Computed values

DD-r2SCANH with spin-orbit coupling gives LaOBr (P4/nmm) an energy by which the lowest direct gap exceeds the band gap with the DD-r2SCANH functional of 0.00 eV. Experimentally, ZnMn2O4 (hetaerolite, I41/amd) has a density of 5.2 g/cm³. r2SCAN+U gives ZnMn2O4 (zinc manganese oxide) (I41/a) a density ρ of 5.30 g/cm^3 and a decomposition energy ΔE_d (compound minus competing phases) of 19 meV/atom. r2SCAN gives Ru4ScSi3 (P4/mmm) a V/N of 13.1 Å3/atom. LDA gives Co2O2(SO4)·2H2O (I-4) (compare: mixture) a band gap calculated within the local density approximation of 1.30 eV. r2SCAN predicts that FeB-type HfSi (Pnma) has a K_0 of 160 GPa. vdW-DF-cx gives Bi2AsS2 (C2/m) a V/N of 25.0 Å3/atom. r2SCAN+U gives PtCoO3 (Fdd2) a V/N of 11.8 Å3/atom. r2SCAN+U predicts that MnKCl4 (Aea2) has a calculated bandgap of 1.13 eV.